DFT results

rhombohedral neodymium aluminate, element: O, temperature: 1200, vacancies: 1
functional: PET-OMat corrected by r2SCAN, by classical dynamics
log10 of the O tracer diffusion coefficient (or its upper bound) at 1200 K with 1% O vacancies, from MD with a DFT-corrected potential: -7.47 cm²/s
log10 partial ionic conductivity of oxygen at 1200 K with 1% of O sites unoccupied (DFT-corrected force-field MD, value or upper bound): -1.78 S/cm
activation energy for O diffusion with 1% O vacancies from MD with a DFT-corrected potential: 0.77 eV